According to hybrid DFT (HSE06), the point defect Si<sub>C</sub> in monoclinic tin(II) oxalate [#15] (sublattice concentration 1/12) has a computed widest gap near the Fermi level of 3.143 eV and a computed gap between filled and empty levels of 3.143 eV.